Within PET-OMat-S (machine-learned potential), SrCa2NSb [P4/mmm] is found to have an arithmetic mean of the Voigt and Reuss shear moduli of 44.07 GPa, an isotropic Young's modulus in the Voigt–Reuss–Hill (VRH) scheme of 103.2 GPa, an elastic tensor component C11 of 112.2 GPa, an elastic tensor component C12 of 29.99 GPa, an elastic tensor component C13 of 20.15 GPa and an elastic tensor component C33 of 107.2 GPa. Within MACE-MPA-0 (machine-learned potential), davemaoite (CaSiO₃) [Pm3̄m] is found to have an arithmetic mean of the Voigt and Reuss shear moduli of 169.8 GPa, an isotropic Young's modulus in the Voigt–Reuss–Hill (VRH) scheme of 406.9 GPa, an elastic tensor component C11 of 369.2 GPa, an elastic tensor component C12 of 152.3 GPa, an elastic tensor component C44 of 229.3 GPa and a polycrystalline Poisson's ratio ν (Hill average) of 0.198.